{"compound": "polar orthorhombic (Pca21) ZrO2 with Ca on 3.12% of the cation sites and compensating vacancies on 1.56% of the O sites", "system": "(001) film at +1% biaxial strain, one quasi-random Zr31CaO63 cell", "method": "HSE06 on r2SCAN+rVV10 geometries", "remark": "not checked against measurements", "theoretical energy gap (counting any defect levels) [eV]": 5.00}
{"compound": "HfO2 with the monoclinic P21/c structure and 12.5% cationic substitution by Ti", "system": "unstressed, disorder represented by a single Hf28Ti4O64 quasirandom cell", "method": "PBEsol", "remark": "not checked against measurements", "theoretical energy gap (counting any defect levels) [eV]": 2.93}
{"compound": "anatase TiO2", "system": "(101) film at -3% biaxial strain, space group C2/m", "method": "LDA", "remark": "not checked against measurements", "theoretical energy gap [eV]": 2.27}
{"compound": "tetragonal P42/nmc ZrO2 with Gd substituting 6.25% of the cation sites and charge-compensating vacancies on 1.56% of the O sites", "system": "on a (001) polar-phase template at -3% epitaxial strain, in its own energetically favored orientation, one Zr30Gd2O63 quasirandom configuration", "method": "HSE06 on r2SCAN+rVV10 geometries", "remark": "not checked against measurements; 4f levels left out", "theoretical energy gap (counting any defect levels) [eV]": 5.46}
{"compound": "RP Sr3Zr2O7", "system": "(001) film at -2% biaxial strain, space group Cmc21", "method": "DD-PBE0 on r2SCAN+rVV10 geometries", "remark": "not checked against measurements", "theoretical energy gap [eV]": 6.03}
{"compound": "AlN (wurtzite), Ga content 66.7% of cation sites", "system": "unstressed, disorder represented by a single Ga32Al16N48 quasirandom cell", "method": "HSE06 on r2SCAN+rVV10 geometries", "remark": "this method missed its lab check", "theoretical energy gap (counting any defect levels) [eV]": 4.00}
{"compound": "vacancy-compensated Ba-doped ZrO2 (monoclinic, P21/c) with 3.12% Ba on cation sites and 1.56% vacancies on O sites", "system": "on a (001) polar-phase template at -1% epitaxial strain, in its own energetically favored orientation, one Zr31BaO63 quasirandom configuration", "method": "HSE06 on r2SCAN+rVV10 geometries", "remark": "not checked against measurements", "theoretical energy gap (counting any defect levels) [eV]": 5.31}
{"compound": "180° domain wall on the (31-40) plane in wurtzite ZnSe", "system": "IDB* inversion domain boundary, kinks every 3½ unit cells, wall step by motion of these kinks", "method": "HSE06 on r2SCAN+rVV10 geometries", "remark": "not checked against measurements; small changes of the gap are unreliable", "theoretical energy gap (of a single domain, on the supercell's k-mesh) [eV]": 2.38, "theoretical energy gap (with the walls, on the supercell's k-mesh) [eV]": 2.42, "ΔE_VBM relative to a single domain [eV]": -0.01, "CBM shift with respect to the single domain [eV]": 0.03}